Simulation summary

gaseous C2HF5, name: pentafluoroethane by binary-encounter-Bethe (BEB) theory on G0W0 levels//ωB97X-D3(BJ) (remark: not checked against measurements) => electron impact energy at maximum σ<sub>ion</sub> 118 eV
gaseous In(NHMe), name: (methylamido)indium by binary-encounter-Bethe (BEB) theory on G0W0 levels//ωB97X-D3(BJ) (remark: not checked against measurements) => electron impact energy at maximum σ<sub>ion</sub> 72 eV
gaseous PH2(CF3), name: (trifluoromethyl)phosphine by binary-encounter-Bethe (BEB) theory on G0W0 levels//ωB97X-D3(BJ) (remark: not checked against measurements) => electron impact energy at maximum σ<sub>ion</sub> 95 eV
gaseous S2, name: disulfur by binary-encounter-Bethe (BEB) theory on G0W0 levels//ωB97X-D3(BJ) (remark: not checked against measurements) => electron impact energy at maximum σ<sub>ion</sub> 61 eV
gaseous GaH2(SMe), name: dihydrido(methanethiolato)gallium by binary-encounter-Bethe (BEB) theory on G0W0 levels//ωB97X-D3(BJ) (remark: not checked against measurements) => electron impact energy at maximum σ<sub>ion</sub> 66 eV
gaseous SBr, name: sulfur monobromide by binary-encounter-Bethe (BEB) theory on G0W0 levels//ωB97X-D3(BJ) (remark: not checked against measurements) => electron impact energy at maximum σ<sub>ion</sub> 60 eV
gaseous CClBr2I, name: dibromochloroiodomethane by binary-encounter-Bethe (BEB) theory on G0W0 levels//ωB97X-D3(BJ) (remark: not checked against measurements) => electron impact energy at maximum σ<sub>ion</sub> 62 eV
gaseous CH2=CMeCOOMe, name: methyl methacrylate by binary-encounter-Bethe (BEB) theory on G0W0 levels//ωB97X-D3(BJ) (remark: not checked against measurements) => electron impact energy at maximum σ<sub>ion</sub> 81 eV